Calculated properties

We ran r2SCAN meta-GGA on tetragonal BiClF2 in P4/mmm, no. 123 (remark: doubtful: the cell and its end members may not have kept one structure) and found that its energy of mixing ΔE_mix (reference states: BiF3 and BiCl3, both in space group Pm-3m) is -5.913 meV/atom.
We ran r2SCAN meta-GGA on tetragonal Bi2Cl5F in I4/mmm, no. 139 (remark: doubtful: the cell and its end members may not have kept one structure) and found that its energy of mixing ΔE_mix (reference states: BiF3 and BiCl3, both in space group Pm-3m) is 14.41 meV/atom.